PBEsol run on α-cristobalite SiO2(101) with a single-silanol density of 4.9 nm⁻², band of the bend of CH bonded to two C and Hf (mixed with the C-C stretch of CH bonded to two C and Hf; the highest in wavenumber of 5 such; 2 modes per cell) at the reacting site before the step O-Hf(C5H5)(NMe2)2* → O-HfH(C5H5)(NMe2)* + MeN=CH2 (earlier: HfCp(NMe2)3 binds at O-H and loses NMe2 as HNMe2), 1.6 nm² per periodic cell (remark: not checked against measurements; rough, from few k-points) finished: infrared intensity per cell, sum of the two in-plane polarizations = 5.1 km/mol
PBEsol run on Si(100)-(2×1), with one NH2 and one H on each dimer, and every NH2 on the same side of the row, band of the antisymmetric N-H stretch of NH2 bonded to Si (4 modes per cell), 1.2 nm² cell (remark: not checked against measurements) finished: out-of-plane IR intensity per cell = 3.9 km/mol
PBEsol run on hydroxylated α-Al2O3(0001) (15.3 bridging OH/nm²), band of the C-H stretch of CH bonded to two C (the lower in wavenumber of 2 such; 2 modes per cell) at the reacting site after the step O-H* + Hf(MeCp)2Me(OMe) → O-Hf(MeCp)2(OMe)* + CH4, 1.4 nm² per periodic cell (remark: not checked against measurements; the product may have lower forms) finished: out-of-plane IR intensity per cell = 6.0 km/mol
PBEsol run on β-Si3N4(0001) with 6.0 Si-H and 6.0 NH per nm², band of the bend of SiH bonded to three N (the lower in wavenumber of 2 such; 15 modes per cell), 1.5 nm² per periodic cell (remark: not checked against measurements) finished: out-of-plane IR intensity per cell = 57 km/mol